- LiSr2BiO [P4/mmm]: DFT-HSE06 mass density 5.638 g/cm3, average nearest-neighbor distance 2.624 angstrom, a-axis length 5.126 angstrom, lattice parameter c 4.563 angstrom, average distance from the Bi site to its 12 nearest neighbors 3.496 angstrom
- silver gallium selenide [Amm2]: DFT-PBEsol mass density 6.442 g/cm3, average nearest-neighbor distance 2.565 angstrom, a-axis length 3.662 angstrom, lattice parameter b 3.640 angstrom, lattice parameter c 12.98 angstrom, average distance from the Ag site to its 4 nearest neighbors 2.591 angstrom; vs experiment: AgGaSe2 (chalcopyrite, I-42d): density = 5.7 g/cm³ (298 K)
- Zn4S3Te [I-42m]: DFT-r2SCAN mass density 4.665 g/cm3, average nearest-neighbor distance 2.379 angstrom, a-axis length 5.577 angstrom, lattice parameter c 11.11 angstrom, average nearest-neighbor distance around S (CN = 4) 2.359 angstrom
- titanium nitride [R3m]: DFT-r2SCAN mass density 5.354 g/cm3, average nearest-neighbor distance 2.092 angstrom, a-axis length 2.944 angstrom, lattice parameter c 15.34 angstrom, shortest interatomic distance involving Ti 2.053 angstrom; vs experiment: TiN (cubic (fcc), Fm-3m): density = 5.4 g/cm³
- Na3As [P63/mmc]: DFT-PBEsol mass density 2.435 g/cm3, average nearest-neighbor distance 2.931 angstrom, a-axis length 5.030 angstrom, lattice parameter c 8.958 angstrom, average distance from the As site to its 11 nearest neighbors 3.118 angstrom; vs experiment: density = 2.328 g/cm³ (hexagonal), a = 5.098, c = 9 Å (AsNa3 type (hP8))
- ZrHf2SSe5 [P3m1]: r2SCAN+D3(BJ) mass density 6.505 g/cm3, average nearest-neighbor distance 2.647 angstrom, a-axis length 3.742 angstrom, lattice parameter c 18.43 angstrom, average distance from the Hf site to its 6 nearest neighbors 2.640 angstrom
- BeZnTe2 [I-42d]: DFT-r2SCAN mass density 5.377 g/cm3, average nearest-neighbor distance 2.506 angstrom, a-axis length 5.900 angstrom, lattice parameter c 11.70 angstrom, shortest interatomic distance involving Zn 2.639 angstrom
- W2IrCo [I4/mmm]: DFT-r2SCAN mass density 18.43 g/cm3, average nearest-neighbor distance 2.694 angstrom, a-axis length 3.810 angstrom, lattice parameter c 7.684 angstrom, average distance from the Co site to its 12 nearest neighbors 2.702 angstrom